First-principles data

Cs<sub>8</sub>Pt (I4/m, tetragonal) was studied in r2SCAN, from the optical spectrum, where its plasma frequency of the Drude term equals 2.21 eV.
BaCu<sub>3</sub>Sn<sub>4</sub>O<sub>12</sub> (Im-3, cubic) was studied in r2SCAN+U, where its theoretical density equals 7.11 g cm⁻³ and its energy relative to competing phases equals 38 meV per atom.
YPdSi<sub>2</sub> (Cmcm, orthorhombic) was studied in r2SCAN+rVV10, where its heat of formation equals -0.87 eV atom⁻¹.
In<sub>2</sub>C<sub>3</sub>Te<sub>3</sub> (P3m1, trigonal) (temperature: 300) was studied in Boltzmann equation in r2SCAN+rVV10, where its mean relative spectral width of the phonon modes at 300 K from Boltzmann transport theory at the r²SCAN level equals 2.81 % and its relative coherence contribution to the lattice thermal conductivity at 300 K (BTE, r2SCAN) equals 1.48 %.
The (2 1 0) surface plane of In<sub>8</sub>SnO<sub>8</sub> (Fm-3m, cubic) was studied in r2SCAN, where its surface energy σ equals 0.43 J m⁻².
TiTaB<sub>2</sub> (Pmmm, orthorhombic) was studied in r2SCAN, where its theoretical energy gap equals 0.00 eV.
Within HSE06, Cd<sub>4</sub>OS<sub>3</sub> (Pmn2<sub>1</sub>, orthorhombic) is found to have a N<sub>v</sub>*K* (electrons, HSE06) of 1, a HSE06 conduction-band effective mass in the light-mass direction of 0.16 m0, a maximum eigenvalue of the electron effective mass tensor at the HSE06 level of 0.18 m0, a minimum same-k energy spacing from the lowest conduction band to the next near the conduction band minimum in HSE06 of 1.66 eV, an assured n-type complexity factor calculated with the HSE06 hybrid functional of 1 and an assured HSE06 electron DOS effective mass of 0.17 m0.
Ni<sub>2</sub>SiO<sub>6</sub> (P-31m, trigonal) was studied in r2SCAN, without spin-orbit coupling, at 300 K, where its electron effective mass for density of states calculations equals 0.85 m0 and its m*<sub>DOS</sub>,h equals 2.63 m0.
Within r2SCAN, Li2TiO2 (P31m) is found to have a theoretical density of 3.59 g cm⁻³, an energy relative to competing phases of 186 meV per atom and a crystal binding energy relative to isolated atoms of 4.86 eV atom⁻¹.
CuBS<sub>2</sub> (Pca2<sub>1</sub>, orthorhombic) (wavelength: 343, thickness: 2000, diameter: 80, bias: 5, gap: HSE06, bands: semilocal) was studied in AMSET (on r2SCAN's bands), where its photodiode electron mobility μ<sub>n</sub> equals 436.2 cm²/(V s) and its photodiode hole mobility μ<sub>h</sub> equals 185.9 cm²/(V s).
SnSi<sub>5</sub> (P-3m1, trigonal) was studied in r2SCAN, where its theoretical density equals 3.21 g cm⁻³, its energy relative to competing phases equals 98 meV per atom and its crystal binding energy relative to isolated atoms equals 4.34 eV atom⁻¹.
Sr<sub>4</sub>TiNb<sub>3</sub>O<sub>12</sub> (P4/mmm, tetragonal) was studied in r2SCAN, where its 633 nm reflectivity contrast between light polarizations equals 7 points, its imaginary part of the interband dielectric function averaged over 800–2500 nm equals 0.8, its mean absorption cross section per unit volume of a small sphere in water at wavelengths from 700 to 1350 nm equals 50.4 μm² per μm³ and its mean absorption cross section per unit volume of a small sphere in water at wavelengths from 400 to 700 nm equals 3.3 μm² per μm³.